Calculated properties

Q: What does r²SCAN+rVV10 give for monoclinic (P21/c) Hf0.5Zr0.5O2 with Gd on 6.25% of the cation sites and compensating vacancies on 1.56% of the O sites (clamped to the polar phase's (001) plane at 0% biaxial strain, in its own lowest orientation, one quasi-random Hf15Zr15Gd2O63 cell)?
A: The cell volume normalised by the number of cation sites is 34.93 Å³ and the σ∥ (mean in-plane stress, tensile positive) is -1.2 GPa.

Task: estimate the r²SCAN+rVV10//rev-vdW-DF2 result for the reaction NH3* + Cl* → NH2* + HCl* on Rh(211) (remark: the same calculation in rev-vdW-DF2 missed its lab check; only an estimate, as no saddle converged; the slab's lower magnetic state isn't used; a reactant or product has no intact minimum).
Answer: reaction barrier referenced to the separately adsorbed reactants 1.92 eV

Task: estimate the DFT-PBEsol result for magnesium-doped ZrO₂ in the polar Pca2_1 phase, Mg on 3.12% of cation sites with compensating V_O on 1.56% of O sites ((111) film with εxx = εyy = 0% in the film plane, one Zr₃₁MgO₆₃ SQS supercell, homogeneous reversal via space group Pbcm, O atoms traversing the cation planes) (remark: not checked against measurements).
Answer: barrier height for polarization switching 131.5 meV per formula unit, energy of the switched state referenced to the as-built state, dopants staying on the same sites 0.0 meV per formula unit and Psp (half the switching charge along c) 65.5 μC/cm2

Q: What does DFT-PBEsol give for the solute element Au at the (111)-oriented free surface of cubic Ni in Fm-3m (top-layer Au_Ni substitution midway between A steps, unreconstructed (557) vicinal with 12.0 Å wide terraces, 1 Au per 7.3 Å of step)?
A: The perpendicular distance d⊥ above the bulk-terminated terrace is 0.32 Å and the shortest Au-Ni interatomic distance is 2.52 Å.

Task: estimate the HSE06 (relaxed in HSE06) result for V_O defect in amorphous In-Ga-Zn oxide, In/Ga/Zn = 1/4/1 (174-atom supercell, sample 3, EF at the CBM, referenced to ½O₂) (remark: a learned potential made the glass; not checked against measurements).
Answer: E_form (q = +2, most stable site) 3.01 eV and E_form (q = 0, most stable site) 2.66 eV

Q: What does LAK on r²SCAN geometries give for an O atom (bonded to 1 Ga and 3 Zn; 3.52 Å from the defect) at an O vacancy holding two H (charge 0; as two H on metals; the missing O was bonded to 1 In, 1 Ga and 1 Zn; nearest metals Zn at 1.5 Å, Ga at 2.0 Å, In at 2.2 Å, Ga at 2.8 Å and Zn at 3.7 Å) in amorphous In-Ga-Zn oxide (In:Ga:Zn = 2:1:1) (remark: such values missed their lab check; a learned potential made the glass)?
A: The ¹⁷O NMR quadrupolar coupling parameter C_Q is 3.52 MHz.

Task: estimate the r²SCAN+rVV10 + SOC result for As on Sn's site in free-standing monolayer 1T-SnS2 (remark: such values missed their lab check).
Answer: acceptor level (0/−) above Ev 1.27 eV, acceptor level (0/−) below Ec 0.69 eV and ε(0/-1) vs. vacuum -5.85 eV

Task: estimate the B3LYP-D4/C-PCM result for the third transition state in the aqueous cleavage of the Si-H bond of Si(GeH3)F2-H (a cluster model of SiGe) by HF2⁻ (3 further explicit waters, etchant at 1 mol/L, associative path; at this point: Si-H breaks and H transfer).
Answer: Si–H(leaving group) distance 1.679 Å and imaginary frequency magnitude 817 cm⁻¹